Calculations on iodine ad-atom on a single freestanding sheet of 2H-phase MoTe2 with HSE06 hybrid DFT (remark: not checked against measurements) yield a binding energy of the free neutral atom to the sheet (positive if bound) of 0.59 eV.

Calculations on an adatom of Co on free-standing monolayer 1T-SnS2 with rev-vdW-DF2 (remark: the adatom has sunk in, nearly as a split interstitial; not checked against measurements) yield a binding energy of the free neutral atom to the sheet (positive if bound) of 4.53 eV.